r²SCAN on HSE06 geometries predicts that In on Si's site next to In on Si's site in diamond cubic Si (space group Fd-3m) (charge -1, spin 1/2, about D3d symmetry, nucleus: Si with 4 Si at 2.34 to 2.36 Å, 7.55 Å from the atom with the most spin, mean of 6 alike) has a local spin population from Voronoi analysis of 0.008 electrons.

DD-PBE0 on HSE06 geometries predicts that the H_i-Al_Si associate in 4H-SiC (4H polytype, charge -1, spin 1/2, on the quasi-cubic site of Si, about Cs symmetry, nucleus: Si with 4 C at 1.87 to 1.91 Å and 1 H at 1.94 Å, 1.94 Å from the atom with the most spin, mean of 2 alike) (remark: this charge is never the stable one) has a local spin population from Voronoi analysis of 0.016 electrons.

r²SCAN on HSE06 geometries gives Si_Hf in monoclinic HfO2 (space group P21/c) (charge +1, spin 1/2, about C1 symmetry, nucleus: Hf with 7 O at 2.05 to 2.23 Å, 2.19 Å from the atom with the most spin) a local spin population from Voronoi analysis of -0.005 electrons.

r²SCAN on HSE06 geometries predicts that the Sn_Si-C_Si associate in α-quartz SiO2 (space group P3221) (charge +1, spin 1/2, about C1 symmetry, nucleus: Si with 4 O at 1.60 to 1.67 Å, 1.67 Å from the atom with the most spin) has a local spin population from Voronoi analysis of -0.008 electrons.

DD-PBE0 on HSE06 geometries predicts that Si_N in beta-Si3N4 (space group P63/m) (charge +2, spin 1/2, on the N site with 3 Si at a mean 1.73 Å, about C1 symmetry, nucleus: Si with 4 N at 1.71 to 1.87 Å, 2.91 Å from the atom with the most spin) has a local spin population from Voronoi analysis of 0.006 electrons.